| Formula | Space group | Method | Remark | m_e* [m0] |
|---|---|---|---|---|
| orthorhombic Si2N2O (disilicon dinitride oxide) | Imm2, #44 | r2SCAN meta-GGA | - | 0.48 |
| rhombohedral LiRbO8Br2 | R3m, #160 | DFT-LDA | - | 0.73 |
| tetragonal GaIn2N3 | I4/mmm, #139 | DFT (PBE) | doubtful: the gap is so narrow that the bands may be inverted | 0.08 |
| orthorhombic AlB5N5P | Amm2, #38 | PBE+D3(BJ) | - | 0.47 |